Si on Ga's site next to a vacancy of As in zinc-blende GaAs (space group F-43m) (charge +1, spin 1/2, about Cs symmetry, nucleus: As with 4 Ga at 2.45 to 2.46 Å, 6.18 Å from the atom with the most spin, mean of 2 alike) was studied in PBEsol on HSE06 geometries (remark: this charge is never the stable one; the isotropic part lacks core polarization; in a test radical the isotropic part was over 25% off the all-electron value), where its ⁷⁵As isotropic hyperfine coupling constant a_iso equals 30.4 MHz and its ⁷⁵As dipolar hyperfine coupling A_dip (A∥ = A_iso + 2A_dip) equals 5.47 MHz.
Within PBEsol on HSE06 geometries, P_N-As_N in GaN (gallium nitride) (charge +1, spin 1/2, about C1 symmetry, nucleus: As with 4 Ga at 2.29 to 2.35 Å, part of the defect and with the most spin) (remark: the isotropic part lacks core polarization; in a test radical the isotropic part was over 25% off the all-electron value) is found to have a ⁷⁵As isotropic hyperfine coupling constant a_iso of 104 MHz and a ⁷⁵As dipolar hyperfine coupling A_dip (A∥ = A_iso + 2A_dip) of 110 MHz.